Computed values

ordered LiIn0.5Ga0.5 (space group P6_3/mmc); r2SCAN meta-GGA; volume 19.3 Å^3/atom
GdMoO3 (space group Pnma); r2SCAN meta-GGA; volume 12.4 Å^3/atom
Ni7B3 (space group P6_3mc); GGA-PBEsol; volume 8.9 Å^3/atom
K2Ni(PO4)(OH) (space group P2_1/m); r2SCAN meta-GGA; volume 13.4 Å^3/atom